NbZrSi2O8 in I-4m2, -1.5% biaxial strain in the (110) plane / PBEsol / calculated band gap 0.00 eV